formula & case & functional & remark & harmonic O–H stretch wavenumber [cm^-1] & O–H distance [Å] & QTAIM charge of H [e] \\
\hline
interstitial H in amorphous In-W oxide (In:W = 14:1) & charge +1, as a hydroxyl whose O is bonded to In at 2.14 Å, In at 2.33 Å, In at 2.33 Å, with the next O 1.7 Å from H & DFT-r2SCAN & a learned potential made the glass; this method's wavenumbers just missed their lab check & 3108 & 0.994 & 0.61 \\